Computed values

compound & space group & system & functional & result \\
\hline
4H-SiC & P6$_3$mc & Mg replacing Si paired with antisite Si on the C sublattice, 4H polytype, charge -1, spin 1/2, on the quasi-cubic site of C and the quasi-cubic site of Si, about C3v symmetry, nucleus: C with 4 Si at 1.92 to 1.95 Å and 1 Mg at 2.41 Å, 4.82 Å from the atom with the most spin & HSE06 hybrid DFT & ¹³C Fermi contact term a 20.8 MHz; anisotropic ¹³C HFC A$_{aniso}$ (A∥ = A$_{iso}$ + 2A_aniso) 0.31 MHz; integrated spin magnetization in the atom's Voronoi volume 0.004 electrons; l = 0 projected spin population in the atom's PAW sphere 0.003 electrons; N$_p$↑ − N$_p$↓ in the atom's PAW sphere 0.001 electrons \\
C & Fd$\bar{3}$m & Cd on a lattice site, charge 0, spin 1, about C3v symmetry, nucleus: C with 3 C at 1.48 to 1.50 Å and 1 Cd at 1.92 Å, with the most spin, mean of 3 alike & PBEsol on HSE06 geometries & ¹³C Fermi contact term a 14.1 MHz; anisotropic ¹³C HFC A$_{aniso}$ (A∥ = A$_{iso}$ + 2A_aniso) 20.1 MHz; integrated spin magnetization in the atom's Voronoi volume 0.331 electrons \\